{"formula": "tantalum monoarsenide (TaAs)", "sg": "P63/mmc, #194", "xc": "PBE", "electronic DOS in a window of about ±0.4 eV centered on the Fermi energy [states/eV per atom]": 0.326}
{"formula": "ordered YTa0.5Nb0.5O4", "sg": "C2, #5", "case": "substitutional barium impurity at the yttrium site (site 2 of 2), substituted fraction x = 1/4", "xc": "r2SCAN", "calculated largest E_g near the Fermi energy [eV]": 4.106, "calculated ε(lowest unoccupied) − ε(highest occupied) [eV]": 0.029}
{"formula": "NiCuAl", "sg": "I4mm, #107", "xc": "PET-OMat-S (machine-learned potential)", "G_H [GPa]": 39.74, "isotropic Young's modulus in the Voigt–Reuss–Hill (VRH) scheme [GPa]": 109.5, "single-crystal elastic constant C11 [GPa]": 159.5, "single-crystal elastic constant C12 [GPa]": 154.5, "single-crystal elastic constant C13 [GPa]": 132.3, "single-crystal elastic constant C33 [GPa]": 182.6}
{"formula": "zinc germanium diarsenide (ZnGeAs2)", "sg": "R3m, #160", "xc": "PBEsol", "calculated bandgap energy [eV]": 0.00, "observed": "ZnGeAs2 (chalcopyrite, I-42d): band gap = 1.15 eV (300 K)"}
{"formula": "(101)-oriented BaCo2As2 surface", "sg": "I4/mmm, #139", "case": "7.4 Å thick", "xc": "PBEsol", "surface energy γ [J/m2]": 1.03}
{"formula": "ordered Sn0.2Si0.8C", "sg": "R3m, #160", "case": "neutral vacant silicon site (site 2 of 4), 40 atoms per supercell", "xc": "LDA", "remark": "doubtful", "net magnetic moment of the simulation cell (spin only) [μB]": 0.178, "maximum atom-resolved spin moment [μB]": 0.098}
{"formula": "ordered In0.2Al0.8Sb", "sg": "Cm, #8", "case": "substitutional titanium impurity at the aluminum site (site 3 of 4), substituted fraction x = 1/12", "xc": "PBEsol", "a [Å]": 7.654, "b-axis length [Å]": 4.420, "length of lattice vector c [Å]": 18.18, "mean dopant–neighbour distance over the 4 closest atoms [Å]": 2.699, "change in cell volume per atom [%]": 0.423}
{"formula": "SnGeO4", "sg": "Cmmm", "case": "In substituting for Ge, 1 in 4", "xc": "PBEsol+D3(BJ)-ATM", "substitutional energy [eV]": 2.28}